zinc-blende SiGe, Mn interstitial defect (Mnᵢ), ordered alloy, q = 0, S = 3/2, approximately C_3v symmetry by PBEsol on HSE06 geometries (remark: the ground state is unsure) → combined contribution of all germanium atoms to the net spin magnetisation -0.01 electrons, combined contribution of all manganese atoms to the net spin magnetisation 2.89 electrons, combined contribution of all silicon atoms to the net spin magnetisation 0.11 electrons
amorphous 5:1:3 indium-gallium-zinc oxide, O atom (bonded to 1 In, 1 Ga and 2 Zn; 2.81 Å from the defect) at an O vacancy with one H 2.5 Å away (charge -1; as H on metal; the missing O was bonded to 2 In, 1 Ga and 1 Zn; the metals nearest to the vacant site are In at 1.8 Å, In at 1.9 Å, In at 2.7 Å, In at 3.3 Å and Ga at 3.6 Å) by r²SCAN (remark: such values missed their lab check; a learned potential made the glass; it may ionize in a larger cell; metals trap two of the electrons, and in HSE06 such forms are almost never as stable as charge +1; the sign means little, as η is near 1) → oxygen-17 quadrupolar coupling C_Q -2.24 MHz, asymmetry ηQ of the quadrupole coupling tensor 0.96
insertion reaction SiH(CH₃)₃ + SiHCl → CH₃SiH(CH₃)SiHClCH₃ in the gas phase by transition-state theory with Eckart tunneling on r2SCAN-D4//ωB97X-D3(BJ) (remark: the same calculation in ωB97M-V missed its lab check on rates; may be far slower at low pressure) → log10 of the bimolecular rate constant in cm³/(molecule·s) at 100 °C (high-pressure limit) -21.4, log10 of the bimolecular rate constant in cm³/(molecule·s) at 200 °C (high-pressure limit) -20.0, log10 of the bimolecular rate constant in cm³/(molecule·s) at 300 °C (high-pressure limit) -19.1, log10 of the bimolecular rate constant in cm³/(molecule·s) at 400 °C (high-pressure limit) -18.4
bare NiSi (010) substrate (Pnma axes, b < a, c), C atom (bonded to 3 H and C; one of 2 alike) of intact adsorbed acetylacetone (enol), adsorbate coverage of 0.89 per nm² by r2SCAN ΔSCF on r2SCAN+rVV10 geometries (remark: not checked against measurements; the thin slab distorts; the surface is metastable, as it has a lower form) → core-level C 1s binding-energy shift (relative to C bonded to 3 H and C in gaseous Hacac, a mean over 2 such atoms, after adding the adsorbate-free surface's work function) -1.20 eV, initial-state part of the C 1s shift (relative to C bonded to 3 H and C in gaseous Hacac, a mean over 2 such atoms, after adding the adsorbate-free surface's work function) 0.82 eV, final-state (screening) part of the C 1s shift (relative to C bonded to 3 H and C in gaseous Hacac, a mean over 2 such atoms, after adding the adsorbate-free surface's work function) -2.02 eV
amorphous SiO2 with 4.1 F per nm², etch step (*O)SiF3 + H2O(g) → *OH + SiF3(OH)(g) (H2O breaking the last Si-O back bond; once the site has reacted with 2 HF), at the Si that starts bonded to F at 1.56, F at 1.57, F at 1.57 and O at 1.60 Å, whose 1.60 Å bond breaks, 1.45 nm² cell by rev-vdW-DF2//r2SCAN+rVV10 (remark: r2SCAN+rVV10 missed its lab check on barriers; one patch of a glass that a learned potential made; one site of one small amorphous model; the surface is metastable, as it has a lower form) → ΔE‡ relative to the adsorbed reactants 1.13 eV, transition state energy ETS referenced to the free reactants 0.56 eV, reverse barrier from the adsorbed products 0.81 eV
a-GaZnO (Ga:Zn = 1:5), O atom (bonded to 1 Ga and 2 Zn; 2.56 Å from the defect) at interstitial H (charge +1; as a hydroxyl; nearest metals Zn at 2.6 Å, Zn at 2.6 Å, Zn at 2.7 Å, Zn at 3.1 Å and Ga at 3.4 Å) by r²SCAN (remark: such values missed their lab check; a learned potential made the glass; includes a lasting rearrangement of the glass) → oxygen-17 quadrupolar coupling C_Q -3.71 MHz, asymmetry ηQ of the quadrupole coupling tensor 0.30
reaction Ru(dmpd)2* → Ru(dmpd)* + dmpd* on Ru(10-15) precovered with 1.2 dmpd per nm², 1.69 nm² cell, dmpd: 2,4-dimethylpentadienyl by harmonic transition-state theory on optB88-vdW//rev-vdW-DF2 (remark: the same calculation in rev-vdW-DF2 missed its lab check on clean surfaces' barriers; a lower path may have been missed; the saddle is mainly another motion than the bond's breaking; may be too fast, as any rise to the separated fragments isn't counted; DFT didn't follow the whole path) → log10 of the reactive sticking probability at 300 °C, assuming no blocking by the layer 0.0
ferroelectric orthorhombic hafnium oxide, C–C complex (C_O–C_O), charge -1, at a 4-fold site of O, C1 symmetry, local vibrational mode: the highest of 2, mainly a stretch of C-C by HSE06 at r2SCAN's lattice (remark: its lab check passed, but had no case like this) → harmonic vibrational frequency 1087 cm-1
dissociation of adsorbed SiFI into adsorbed SiF and I on the Co/Si-terminated CoSi₂(110) surface by r2SCAN+rVV10//rev-vdW-DF2 (remark: not checked against measurements) → energy of reaction with all species adsorbed separately -0.88 eV
the aqueous cleavage of the Si-Si bond of SiH(SiH3)2-SiH3 (a cluster model of silicon) by F⁻, 1 further explicit water, etchant at 1 mol/L, associative path by ωB97M-V/C-PCM//B3LYP-D4 (remark: this method missed its lab check; with so few waters the barrier may be far off) → effective activation Gibbs energy at 25 °C (maximum rise above the lowest preceding minimum, reactants included) 70.1 kJ mol⁻¹, log10 of the Eyring rate constant per bond (s⁻¹) at 25 °C and 1 M etchant 0.5
cubic (B1) AlN with 2.08% cation-site Si and 2.08% anion-site C substitution, zero pressure, one Al₄₇SiCN₄₇ SQS by r2SCAN+rVV10 → effective coordination of C atoms 5.9, mean bond length around C 1.986 angstrom
zinc-blende indium phosphide, Ca interstitial defect (Caᵢ), minimum-energy geometry along the jump path by HSE06 (remark: a rival form or path lies close; the same calculation in r2SCAN missed its lab check) → charge-state +2 relaxation volume, Fermi level pinned to the valence band edge 29.5 Å^3, relaxation volume in charge state +2 with the Fermi level at the conduction band minimum 57.9 Å^3
chlorine incorporated in place of oxygen in an amorphous Ga-Zn-O network (Ga-to-Zn ratio of 2 to 1), EF at the conduction band edge, referenced to half the total energies of Cl₂ and O₂ by HSE06 (remark: a learned potential made the glass; not checked against measurements; some of its traps are shallow in r2SCAN, and may ionise in a larger cell) → site-to-site variation (standard deviation) of ΔHf for the defect with charge -1 0.47 eV
hexagonal lanthanum oxide, Si–vacancy complex (Si_La–Vac_O), charge +2, spin 1/2, on the O site with 6 La at a mean 2.73 Å, about Cs symmetry, nucleus: Si with 4 O at 1.65 to 1.68 Å, part of the defect, 6.0 Å from the atom with the most spin by HSE06 (remark: the isotropic part lacks core polarization) → A_iso(²⁹Si) 1.06 MHz, A_dip(²⁹Si) (A∥ = A_iso + 2A_dip) -0.21 MHz
Ir(100): cyclo[CH(CH₂CH₃)CH₂CH₂CH₂CH₂]* → cyclo[C(CH₂CH₃)CH₂CH₂CH₂CH₂]* + H* by harmonic transition-state theory on rev-vdW-DF2 (remark: this method missed its lab check on barriers) → log10(kf/s⁻¹) at 200 °C 6.7, log10(kf/s⁻¹) at 300 °C 7.8, log10(kf/s⁻¹) at 400 °C 8.5, log10 of the backward rate constant in site⁻¹ s⁻¹ at 300 °C and unit coverages 5.7, log10 of the reactive uptake coefficient per gas-surface collision at T = 300 °C -0.8
Mg/Ta co-doped orthorhombic Pbcn HfO₂ with 6.25% Mg and 12.5% Ta on the cation sites, zero pressure, one Hf₂₆Ta₄Mg₂O₆₄ SQS by r2SCAN+rVV10 → effective coordination of Ta atoms 5.7, mean bond length around Ta 1.984 angstrom, effective coordination of Hf atoms 5.7, mean bond length around Hf 2.076 angstrom, effective coordination of Mg atoms 5.8, mean bond length around Mg 2.104 angstrom